DFT results

With r2SCAN ΔSCF, we obtain for Ge on Si's site next to Ti on Si's site in beta-Si3N4 in P63/m (charge 0, atom: N with 1 Si at 1.71 Å, 1 Ge at 1.82 Å and 1 Ti at 1.87 Å, 1.8 Å from the defect) (remark: such values missed their lab check) a N 1s binding energy shift with respect to the corresponding site in the pristine bulk of -0.43 eV, a N 1s core-level shift with respect to the site-averaged pristine bulk value of -0.33 eV, an initial-state term of ΔEB(N 1s) (defective minus perfect crystal, same site) of 0.09 eV and a final-state contribution to the N 1s core-level shift relative to the same site in the perfect crystal of -0.52 eV.
With r2SCAN ΔSCF, we obtain for Cd on Ga's site next to interstitial Ga in wurtzite GaN in P63mc (charge 0, atom: N with 3 Ga at 1.90 Å and 1 Cd at 2.12 Å, 2.1 Å from the defect) (remark: such values missed their lab check) a N 1s core-level shift (CLS) referenced to the ideal bulk crystal of -0.52 eV, an initial-state contribution to the N 1s core-level shift relative to the perfect crystal of -0.48 eV and a final-state term of the N 1s CLS (referenced to the defect-free bulk) of -0.04 eV.